Simulation summary

With HSE06, we obtain for a Pd-on-Ge substitution (Pd_Ge) in Zr₂TiGeO₈ (P2, no. 3) (1 out of 4) a calculated widest DOS gap near the Fermi level EF of 3.549 eV and a calculated energy of the lowest unoccupied state relative to the highest occupied state of 3.549 eV.
With r²SCAN, we obtain for the (110) surface of Ge4C (C2/m) (7.2 Å film) a work function φ of 4.41 eV.
Calculations on a Pb-on-Y substitution (Pb_Y) in YAP (yttrium monoaluminate) (1 out of 8) with HSE12 yield a calculated widest DOS gap near the Fermi level EF of 4.551 eV, a calculated energy of the lowest unoccupied state relative to the highest occupied state of 1.403 eV, a total spin moment per cell of 1 μ_B and a max. atomic spin moment ms of 0.227 μ_B.
With LDA, we obtain for Ti₃Nb₂Ru₆Al (Pmm2, no. 25) (remark: doubtful: the average over energy may be far from the value at the Fermi level itself, and can even change the other way) a mean density of states in a window of roughly ±0.4 eV centred on EF of 0.557 states/eV per atom.
Calculations on Sn substituting for Sb in Ti3Sb (Pm-3n) (1 in 8) with PBEsol yield a mean density of states in a window of roughly ±0.4 eV centred on EF of 1.476 states/eV per atom.
Calculations on SrCo₂Ga₂ (P4/nmm, no. 129) with HSE06 yield a calculated bandgap of 0.00 eV.
With r²SCAN, we obtain for the MnPt₃Cu (110) surface (Cmcm, no. 63) (thickness t = 7.6 Å) (remark: not the ground state) a magnetic moment of 0.96 μB per atom.
With HSE06, we obtain for Si substituting for O (5-fold site) in Cd2SnO4 (Pbam) (1 in 16) (remark: doubtful: the moment doesn't fit the electron count, so bands are partly filled on this k-mesh) a calculated widest DOS gap near the Fermi level EF of 0.340 eV, a calculated energy of the lowest unoccupied state relative to the highest occupied state of 0.000 eV, a total spin moment per cell of 1.333 μ_B and a max. atomic spin moment ms of 0.271 μ_B.
With PET-OMat-S (machine-learned potential), we obtain for a Sc-on-Nb substitution (Sc_Nb) (site 1 of 3) in Nb₅Ru (C2/m, no. 12) (1 out of 20) an energy of substitution of 0.10 eV.
With r2SCAN+D3(BJ)-ATM, we obtain for Cu2CdSiSe4 (Pmn21) a calculated widest DOS gap near the Fermi level EF of 0.849 eV and a calculated energy of the lowest unoccupied state relative to the highest occupied state of 0.849 eV.
With r2SCAN+D3(BJ)+SOC, we obtain for a neutral Re-on-Al antisite defect (Re_Al) (site 5 of 6) in Re₄Al₁₁ (P1̄, no. 2) (30-atom cell, Re-rich growth conditions) (remark: doubtful: it includes the strain energy of another functional's geometry) a defect formation enthalpy ΔHf of 1.40 eV.
With PBEsol, we obtain for a Na-on-Si substitution (Na_Si) in Zr₂Si (dizirconium silicide) (I4/mcm, no. 140) (1 out of 8) a mean density of states in a window of roughly ±0.4 eV centred on EF of 0.678 states/eV per atom.
Calculations on HgZn₃STe₃ (Amm2, no. 38) with HSE06 yield a calculated bandgap of 0.97 eV.
With r²SCAN, we obtain for the (100) surface of Mg4Bi2N (I4/mmm) (10.9 Å film) a specific surface energy of 0.67 J m-2.
With PBEsol, we obtain for a neutral missing Cu atom (v_Cu) in CuSO₄ (cupric sulfate) (P4̄2c, no. 112) (24-atom cell, chemical potentials of the pure elements) a defect formation enthalpy ΔHf of 1.35 eV.
With r²SCAN, we obtain for a sheet of HfZrS2Te2 an ionization potential (IP) of 5.18 eV.
With PBEsol, we obtain for Sb substituting for Te in BaH2TeO2F4 (Pmn21) (1 in 4) a total spin moment per cell of 1 μ_B and a max. atomic spin moment ms of 0.188 μ_B.
With PBEsol, we obtain for HfSnGeSiO₈ (Imm2, no. 44) a mean atomic volume of 10.5 Å³ per atom.
With PET-OMat-S (machine-learned potential), we obtain for Ag₄Cu (P4/nmm, no. 129) a formation energy from the elements of 0.04 eV atom⁻¹.
With r²SCAN, we obtain for the (001) surface of CuBiO3 (P21/c) (4.2 Å film) an E_vac − E_CBM of 4.99 eV.
With WC, we obtain for the In₂Sn₅ (100) surface (Immm, no. 71) (thickness t = 5.0 Å) a work function φ of 3.99 eV.
With r2SCAN0, we obtain for a neutral missing Mg atom (v_Mg) in MgZn₂WO₆ (R3, no. 146) (40 atoms per supercell) a calculated widest DOS gap near the Fermi level EF of 3.405 eV, a calculated energy of the lowest unoccupied state relative to the highest occupied state of 1.644 eV, a total spin moment per cell of 2 μ_B and a max. atomic spin moment ms of 0.429 μ_B.
With HSE06, we obtain for a neutral In-on-Pd antisite defect (In_Pd) in Ti₂Pd₂Au₂InAl (P4̄m2, no. 115) (32-atom cell, chemical potentials of the pure elements) (remark: doubtful: it includes the strain energy of another functional's geometry) a defect formation enthalpy ΔHf of 1.98 eV.
Calculations on a Mn-on-W substitution (Mn_W) (6-fold site) in HfW₂ (P6₃/mmc, no. 194) (1 out of 24) with HSE06 (remark: doubtful: a missing or small moment may come from starting with too little spin, or none) yield an energy of substitution of 1.89 eV.